First-principles data

bare Cu(111) vs. methylated amorphous SiO2 standing in for SiOCH, σ(Si-CH3) = 2.8 nm⁻², σ(OH) = 1.4 nm⁻², initial uptake of bis(ethylcyclopentadienyl)ruthenium after the inhibitor benzotriazole (100 Pa; a full layer wherever it stays), precursor partial pressure 10 Pa
functional: transition-state theory on optB88-vdW//r²SCAN+rVV10 (no better than guessing on published processes)
remark: r2SCAN+rVV10 missed its lab check on sticking probabilities; first steps on ideal surfaces, not a film's selectivity; one patch of a glass that a learned potential made; the limits are for a further step that takes 1 s or no time; the slab may have a lower form; this approach missed its lab check on selectivity; uptake on Cu(111) is rough; uptake on SiOCH may be too high
lower bound on log10(r_uptake on Cu(111) / r_uptake on SiOCH) at 150 °C: -29.1
upper limit of log10(R_Cu(111)/R_SiOCH) for uptake at 150 °C: -25.4